| Compound | Space group | Case | Functional | Result |
|---|---|---|---|---|
| PtNi2 | - | (010) film, about 11 Å thick, with Pd for the outermost Ni | DFT-r2SCAN | density of states within about 0.2 eV of the Fermi energy 0.989 states/eV per atom; spin polarization ratio near the Fermi energy -64.06 %; highest spin moment of any atom 1.004 μ_B |
| hexagonal RuSc6TeSe | No. 174 | - | MS-B86bl | density of states within about 0.4 eV of the Fermi energy 0.941 states/eV per atom; energy relative to the composition-weighted average of Sc6RuSe2 and Sc6RuTe2 in their P-62m forms 5.582 meV/atom |
| rhombohedral RhYSr3O6 | No. 167 | Rh-site Ir (Ir(Rh)), 1 in every 4 substituted | DFT-r2SCAN | calculated width of the largest electronic gap close to EF 2.362 eV; calculated E_gap (HOMO-LUMO) 2.362 eV |
| Ag2AuMg3 | - | (101)-oriented film, approx. thickness: 9 Å, orientation: {310} (parent cubic basis), substitution: Cu for outermost Ag | DFT-HSE06 | density of states within about 0.2 eV of the Fermi energy 0.303 states/eV per atom |